Relaxed structures from a DFT study of acetic acid adsorbed on Ge(111), with one H on each top Ge atom

They can include metastable forms and reference structures, such as a clean host or a free molecule. Learned potentials proposed many of the starting structures, and made any amorphous part.

A slab (C2Ge54H22O2), relaxed in r2SCAN+rVV10 with the first 27 atoms held:
80
Lattice="11.9997 0 0 -5.9999 10.3921 0 0 0 31" pbc="T T F"
H 0 0 5
H 4 0 5
H 8 0 5
H -2 3.464 5
H 2 3.464 5
H 6 3.464 5
H -4 6.928 5
H 0 6.928 5
H 4 6.928 5
Ge 0 0 6.541
Ge 4 0 6.541
Ge 8 0 6.541
Ge -2 3.464 6.541
Ge 2 3.464 6.541
Ge 6 3.464 6.541
Ge -4 6.928 6.541
Ge 0 6.928 6.541
Ge 4 6.928 6.541
Ge 0 2.309 7.358
Ge 4 2.309 7.358
Ge 8 2.309 7.358
Ge -2 5.773 7.358
Ge 2 5.773 7.358
Ge 6 5.773 7.358
Ge -4 9.237 7.358
Ge 0 9.237 7.358
Ge 4 9.237 7.358
Ge 0 2.31 9.795
Ge 4.004 2.31 9.795
Ge 8.002 2.307 9.794
Ge -1.996 5.769 9.795
Ge 2.003 5.772 9.798
Ge 6.001 5.77 9.795
Ge -4.001 9.233 9.787
Ge 0.005 9.235 9.794
Ge 4 9.234 9.794
Ge 2.004 1.148 10.595
Ge 6.004 1.151 10.611
Ge 10.003 1.151 10.611
Ge 0.006 4.617 10.624
Ge 4.004 4.617 10.621
Ge 8.004 4.615 10.613
Ge -1.999 8.081 10.596
Ge 2.005 8.079 10.621
Ge 6.003 8.079 10.607
Ge 2.003 1.139 13.027
Ge -2.001 8.08 13.029
Ge 5.999 8.075 13.043
Ge 10.004 1.15 13.05
Ge 6.006 1.151 13.05
Ge 0.001 4.618 13.072
Ge 4.013 4.625 13.066
Ge 8.004 4.615 13.053
Ge 2.011 8.076 13.065
Ge 2.015 3.443 13.808
Ge 6.009 3.457 13.84
Ge 10.001 3.455 13.841
Ge -3.994 6.928 13.826
Ge -0.004 6.938 13.828
Ge -5.993 10.383 13.824
Ge -1.995 10.384 13.82
Ge 2.006 10.387 13.837
Ge 4.011 6.929 13.86
H 8.008 0.002 15.379
H 2.046 3.363 15.354
H 9.997 3.446 15.383
H 6.016 3.452 15.381
H -3.982 6.934 15.368
H 4.048 6.947 15.393
H -0.062 6.988 15.364
H -5.978 10.39 15.367
H -2.004 10.378 15.363
H 0.757 4.073 16.467
O 2.082 5.882 16.875
O 0.267 4.587 17.133
C 1.018 5.674 17.406
H -0.605 6.893 18.03
C 0.357 6.556 18.418
H 0.993 7.408 18.634
H 0.155 5.99 19.328

A slab (C2Ge54H22O2), relaxed in r2SCAN+rVV10 with the first 27 atoms held:
80
Lattice="11.9997 0 0 -5.9999 10.3921 0 0 0 31" pbc="T T F"
H 0 0 5
H 4 0 5
H 8 0 5
H -2 3.464 5
H 2 3.464 5
H 6 3.464 5
H -4 6.928 5
H 0 6.928 5
H 4 6.928 5
Ge 0 0 6.541
Ge 4 0 6.541
Ge 8 0 6.541
Ge -2 3.464 6.541
Ge 2 3.464 6.541
Ge 6 3.464 6.541
Ge -4 6.928 6.541
Ge 0 6.928 6.541
Ge 4 6.928 6.541
Ge 0 2.309 7.358
Ge 4 2.309 7.358
Ge 8 2.309 7.358
Ge -2 5.773 7.358
Ge 2 5.773 7.358
Ge 6 5.773 7.358
Ge -4 9.237 7.358
Ge 0 9.237 7.358
Ge 4 9.237 7.358
Ge 0.004 2.31 9.793
Ge 3.999 2.307 9.79
Ge 8.002 2.309 9.793
Ge -1.997 5.773 9.794
Ge 2.001 5.777 9.797
Ge 6.002 5.772 9.793
Ge -3.997 9.236 9.793
Ge 0.006 9.232 9.797
Ge 3.998 9.233 9.797
Ge 2.003 1.152 10.611
Ge 6.001 1.153 10.601
Ge 10.005 1.152 10.603
Ge 0.004 4.617 10.611
Ge 4.002 4.615 10.602
Ge 8.004 4.617 10.61
Ge -1.996 8.081 10.611
Ge 2.004 8.08 10.641
Ge 6.004 8.082 10.608
Ge 5.992 1.158 13.038
Ge 10.011 1.157 13.04
Ge 0.005 4.622 13.05
Ge 4.002 4.612 13.037
Ge -1.99 8.077 13.05
Ge 6.008 8.08 13.045
Ge 2.005 1.153 13.051
Ge 8.005 4.617 13.05
Ge 2 8.071 13.096
Ge 8.001 0.014 13.808
Ge -1.991 3.462 13.829
Ge 2.004 3.463 13.831
Ge 6.004 3.463 13.826
Ge -3.992 6.927 13.831
Ge 4.02 6.913 13.831
Ge -5.993 10.387 13.832
Ge -1.996 10.385 13.833
Ge -0.006 6.919 13.864
H 7.976 0.09 15.355
H -1.991 3.452 15.372
H 2.015 3.465 15.373
H 6 3.457 15.369
H -3.995 6.925 15.374
H -0.039 6.895 15.397
H 4.076 6.86 15.367
H -5.996 10.389 15.373
H -1.986 10.391 15.374
H 3.235 9.749 16.473
O 1.909 7.955 16.94
O 3.738 9.242 17.134
C 2.987 8.162 17.442
H 4.572 6.869 17.995
C 3.669 7.287 18.444
H 3.003 6.485 18.746
H 3.982 7.874 19.308

A slab (C2Ge54H22O2), relaxed in r2SCAN+rVV10 with the first 27 atoms held:
80
Lattice="11.9997 0 0 -5.9999 10.3921 0 0 0 31" pbc="T T F"
H 0 0 5
H 4 0 5
H 8 0 5
H -2 3.464 5
H 2 3.464 5
H 6 3.464 5
H -4 6.928 5
H 0 6.928 5
H 4 6.928 5
Ge 0 0 6.541
Ge 4 0 6.541
Ge 8 0 6.541
Ge -2 3.464 6.541
Ge 2 3.464 6.541
Ge 6 3.464 6.541
Ge -4 6.928 6.541
Ge 0 6.928 6.541
Ge 4 6.928 6.541
Ge 0 2.309 7.358
Ge 4 2.309 7.358
Ge 8 2.309 7.358
Ge -2 5.773 7.358
Ge 2 5.773 7.358
Ge 6 5.773 7.358
Ge -4 9.237 7.358
Ge 0 9.237 7.358
Ge 4 9.237 7.358
Ge 0.005 2.306 9.796
Ge 3.999 2.307 9.796
Ge 8.003 2.311 9.791
Ge -1.999 5.771 9.793
Ge 2.002 5.772 9.794
Ge 6.003 5.772 9.793
Ge -3.998 9.238 9.796
Ge 0.002 9.235 9.794
Ge 4.003 9.235 9.794
Ge 2.004 1.151 10.628
Ge 6.005 1.153 10.602
Ge 10.002 1.153 10.604
Ge 0.003 4.616 10.607
Ge 4.005 4.616 10.609
Ge 8.003 4.617 10.614
Ge -1.997 8.079 10.61
Ge 2.004 8.08 10.611
Ge 6.004 8.079 10.611
Ge 6.009 1.153 13.038
Ge 10.006 1.151 13.04
Ge 0.004 4.616 13.046
Ge 4.006 4.617 13.047
Ge -1.996 8.074 13.049
Ge 2.002 1.149 13.078
Ge 8.004 4.621 13.056
Ge 2.006 8.078 13.051
Ge 6.006 8.078 13.05
Ge -1.993 3.458 13.827
Ge 2.006 3.469 13.833
Ge 6.005 3.458 13.83
Ge -3.994 6.929 13.845
Ge 0.007 6.923 13.832
Ge 4.008 6.924 13.834
Ge -1.981 10.383 13.825
Ge 2.008 10.39 13.825
Ge 5.994 10.382 13.837
H 8.008 0.003 15.369
H 6.001 3.447 15.373
H -1.984 3.451 15.371
H 2.012 3.5 15.373
H -3.99 6.93 15.385
H 0.008 6.919 15.374
H 4.009 6.92 15.376
H -1.932 10.352 15.366
H 5.956 10.364 15.374
H 0.389 2.315 16.885
H 3.714 1.139 17.108
O -4.066 10.118 17.203
C 1.882 0.911 17.421
O 2.976 1.706 17.377
C 0.648 1.693 17.745
H -0.171 1.015 17.961
H 0.831 2.364 18.584

A slab (C2Ge54H22O2), relaxed in r2SCAN+rVV10 with the first 27 atoms held:
80
Lattice="11.9997 0 0 -5.9999 10.3921 0 0 0 31" pbc="T T F"
H 0 0 5
H 4 0 5
H 8 0 5
H -2 3.464 5
H 2 3.464 5
H 6 3.464 5
H -4 6.928 5
H 0 6.928 5
H 4 6.928 5
Ge 0 0 6.541
Ge 4 0 6.541
Ge 8 0 6.541
Ge -2 3.464 6.541
Ge 2 3.464 6.541
Ge 6 3.464 6.541
Ge -4 6.928 6.541
Ge 0 6.928 6.541
Ge 4 6.928 6.541
Ge 0 2.309 7.358
Ge 4 2.309 7.358
Ge 8 2.309 7.358
Ge -2 5.773 7.358
Ge 2 5.773 7.358
Ge 6 5.773 7.358
Ge -4 9.237 7.358
Ge 0 9.237 7.358
Ge 4 9.237 7.358
Ge 0.001 2.308 9.788
Ge 4.005 2.306 9.795
Ge 8 2.306 9.796
Ge -1.997 5.772 9.794
Ge 2.002 5.774 9.795
Ge 6.002 5.772 9.794
Ge -3.996 9.233 9.794
Ge 0.004 9.235 9.798
Ge 4 9.233 9.795
Ge 6.004 1.15 10.626
Ge 2.001 1.153 10.597
Ge 10.005 1.152 10.601
Ge 0.004 4.614 10.604
Ge 4.003 4.616 10.61
Ge 8.004 4.616 10.61
Ge -1.994 8.079 10.617
Ge 2.003 8.08 10.624
Ge 6.003 8.08 10.611
Ge 10.004 1.149 13.036
Ge 2.001 1.152 13.03
Ge 0.005 4.617 13.04
Ge 4.003 4.617 13.049
Ge 8.008 4.615 13.05
Ge 6.01 1.146 13.074
Ge -1.988 8.074 13.06
Ge 2.001 8.078 13.069
Ge 6.004 8.079 13.052
Ge 0.006 -0.001 13.823
Ge -1.989 3.456 13.823
Ge 2.003 3.457 13.823
Ge 6.006 3.464 13.831
Ge -3.993 6.924 13.832
Ge 4.007 6.923 13.838
Ge -2.007 10.388 13.823
Ge 2.02 10.388 13.847
Ge 0.008 6.913 13.85
H 0.012 0.006 15.366
H 3.92 0.012 15.362
H 8.072 0.01 15.383
H 2.005 3.447 15.366
H -1.986 3.451 15.367
H 6.011 3.484 15.376
H -3.993 6.92 15.376
H 0.002 6.867 15.385
H 4.019 6.915 15.381
O 0.114 9.118 16.833
H 6.684 1.228 17.048
H 4.945 1.573 17.243
C -0.519 9.922 17.471
C 5.788 0.986 17.611
H -1.768 8.634 18.007
O -1.631 9.58 18.163
H 5.921 1.237 18.664
